DFT results

otherwise H-covered Si(001)-2×1, band of the twist of SiH2 bonded to Ge and Si (mixed with the rock of SiH3 bonded to Si; wag of SiH2 bonded to Ge and Si; one mode per cell) at the reacting site after the step Si2H6(g) → Si2H5* + H* (at the two atoms of one dimer (bare Si and bare Ge)), 2.4 nm² cell / DFT (PBEsol) (remark: not checked against measurements; the product may have lower forms) / IIR per cell (E ⊥ surface): 5.2 km/mol
SiO₂(101) (α-cristobalite, 4.9 single silanols/nm²), band of the antisymmetric Ru-C stretch of CH bonded to two C and Ru (mixed with the skeletal bend at CH bonded to two C and Ru; one mode per cell) at the reacting site after the step O-H* + Ru(EtCp)(dmpd) → O-Ru(EtCp)* + Hdmpd (dmpd = 2,4-dimethylpentadienyl), slab model with a cell area of 1.6 nm² / rev-vdW-DF2 (remark: not checked against measurements; the product may have lower forms) / IIR per cell (E ⊥ surface): 2.0 km/mol